DFT results

We ran DFT (LDA) on PbTe (P6$_{3}$/mmc, hexagonal) ([0001] axis strained uniaxially by -2%) and found that its E$_{strained}$ − E$_{unstrained}$ is 1.956 meV/atom and its uniaxial normal stress (compression negative) is -0.868 GPa.
When Sr$_{2}$SnO$_{4}$ (P4$_{2}$/ncm, tetragonal) (+3.6% biaxial strain parallel to (001), zero out-of-plane strain) is calculated with rigid-ion Morse (force field) (remark: doubtful), the E$_{strained}$ − E$_{unstrained}$ is 27.56 meV/atom and the mean biaxial stress (tension positive) is 7.289 GPa.
When Ba$_{3}$Au$_{2}$Zn$_{2}$P$_{4}$ (P$\bar{3}$m1, trigonal) (ε$_{biax}$ = -3% in the (0001) plane) is calculated with DFT-r2SCAN (remark: doubtful), the E$_{strained}$ − E$_{unstrained}$ is 18.86 meV/atom.
We ran PET-OMAD-S (machine-learned potential) on Mg$_{2}$Sc$_{2}$Pt$_{3}$ (R$\bar{3}$m, rhombohedral) (ε$_{biax}$ = -1.5% in the (0001) plane) and found that its E$_{strained}$ − E$_{unstrained}$ is 5.330 meV/atom and its mean biaxial stress (tension positive) is -3.116 GPa.
When A15 Nb$_{3}$Si (ε$_{biax}$ = -1.5% in the (001) plane) is calculated with DFT-PBEsol (remark: doubtful), the E$_{strained}$ − E$_{unstrained}$ is 8.995 meV/atom.
When Ba$_{2}$HfOS$_{3}$ (Immm, orthorhombic) (ε$_{biax}$ = +1% in the (001) plane) is calculated with vdW-DF-cx, the E$_{strained}$ − E$_{unstrained}$ is 2.999 meV/atom and the mean biaxial stress (tension positive) is 1.960 GPa.
When HfOS (P213) (-1.5% uniaxial strain along [001]) is calculated with DFT-PBEsol, the E$_{strained}$ − E$_{unstrained}$ is 1.635 meV/atom and the uniaxial normal stress (compression negative) is -2.318 GPa.
When Ba$_{2}$AgLiTe$_{2}$F$_{2}$ (P$\bar{4}$m2, tetragonal) (shear strain of +6.75% between the [001] and [100] directions) is calculated with SevenNet-l3i5 (machine-learned potential), the E$_{strained}$ − E$_{unstrained}$ is 6.797 meV/atom and the shear stress component is 1.265 GPa.
When TiMoRu$_{2}$ (P4/mmm, tetragonal) (ε$_{biax}$ = -0.8% in the (100) plane) is calculated with PET-MAD-S 1.6 (machine-learned potential), the E$_{strained}$ − E$_{unstrained}$ is 2.000 meV/atom and the mean biaxial stress (tension positive) is -2.735 GPa.
We ran SevenNet-l3i5 (machine-learned potential) on Ti$_{2}$CoCuAl$_{4}$ (R$\bar{3}$m, rhombohedral) (ε$_{biax}$ = -1% in the (11$\bar{2}$0) plane) and found that its E$_{strained}$ − E$_{unstrained}$ is 1.457 meV/atom and its mean biaxial stress (tension positive) is -1.719 GPa.
We ran DFT-PBEsol on ZnSnSb$_{2}$ (I$\bar{4}$2d, tetragonal) ([100] axis strained uniaxially by +1.5%) and found that its E$_{strained}$ − E$_{unstrained}$ is 0.895 meV/atom and its uniaxial normal stress (compression negative) is 0.662 GPa.
When In5Ga3Se8 (P3m1) (+1% uniaxial strain along [11-20]) is calculated with rev-vdW-DF2, the E$_{strained}$ − E$_{unstrained}$ is 0.516 meV/atom and the uniaxial normal stress (compression negative) is 0.594 GPa.
When Ag (ε$_{biax}$ = -1.5% in the (111) plane) is calculated with MACE-MPA-0 (machine-learned potential), the E$_{strained}$ − E$_{unstrained}$ is 4.091 meV/atom and the mean biaxial stress (tension positive) is -2.536 GPa.
When Ge$_{6}$Se$_{5}$Te (C2/m, monoclinic) ([010] axis strained uniaxially by -1%) is calculated with DFT-PBEsol, the E$_{strained}$ − E$_{unstrained}$ is 0.673 meV/atom and the uniaxial normal stress (compression negative) is -0.880 GPa.
When Ga$_{3}$Al$_{2}$P$_{4}$Sb (R3m, rhombohedral) (-2.25% biaxial strain parallel to (11$\bar{2}$0), zero out-of-plane strain) is calculated with SevenNet-0 (machine-learned potential), the E$_{strained}$ − E$_{unstrained}$ is 11.70 meV/atom and the mean biaxial stress (tension positive) is -3.940 GPa.
When NiSi (Pmmn, orthorhombic) (shear strain of +2.4% between the [100] and [001] directions) is calculated with PET-OMat-S (machine-learned potential), the E$_{strained}$ − E$_{unstrained}$ is 2.732 meV/atom and the shear stress component is 3.116 GPa.
We ran MS-PBEl on Nb$_{2}$Co$_{2}$SiGe (P$\bar{4}$m2, tetragonal) ([001] axis strained uniaxially by +2.4%) and found that its E$_{strained}$ − E$_{unstrained}$ is 7.255 meV/atom and its uniaxial normal stress (compression negative) is 6.509 GPa.
When NaTaI6 (No. 12) (+2% biaxial strain in the (010) plane, other dimensions held) is calculated with PET-MAD-S 1.6+D3(BJ) (machine-learned potential), the E$_{strained}$ − E$_{unstrained}$ is 3.069 meV/atom and the mean biaxial stress (tension positive) is 0.606 GPa.
When Ti$_{4}$InAs$_{3}$ (P6$_{3}$/mmc, hexagonal) (ε$_{biax}$ = +1% in the (11$\bar{2}$0) plane) is calculated with PET-OMat-S (machine-learned potential), the E$_{strained}$ − E$_{unstrained}$ is 1.436 meV/atom and the mean biaxial stress (tension positive) is 1.246 GPa.
When Rb$_{2}$SBr$_{4}$ (I4/mmm, tetragonal) (shear strain of +4.5% between the [100] and [001] directions) is calculated with PBEsol+D3, the E$_{strained}$ − E$_{unstrained}$ is 1.661 meV/atom and the shear stress component is 0.340 GPa.
When hexagonal GeO$_{2}$ ([0001] axis strained uniaxially by -3%) is calculated with DFT-r2SCAN, the E$_{strained}$ − E$_{unstrained}$ is 4.190 meV/atom and the uniaxial normal stress (compression negative) is -3.091 GPa.
When CoCu$_{11}$ (C2/m, monoclinic) (ε$_{biax}$ = +1.5% in the (010) plane) is calculated with DFT-PBEsol (remark: doubtful), the E$_{strained}$ − E$_{unstrained}$ is 4.447 meV/atom.
We ran Stillinger-Weber (force field) on HgCdSTe (R3m, rhombohedral) (ε$_{biax}$ = +2% in the (0001) plane) and found that its E$_{strained}$ − E$_{unstrained}$ is 6.657 meV/atom and its mean biaxial stress (tension positive) is 1.832 GPa.
We ran CHGNet 0.3.0 (machine-learned potential) on MnCoGe (Pnma, orthorhombic) (shear strain of +1.12% between the [100] and [001] directions) and found that its E$_{strained}$ − E$_{unstrained}$ is 0.120 meV/atom and its shear stress component is 0.264 GPa.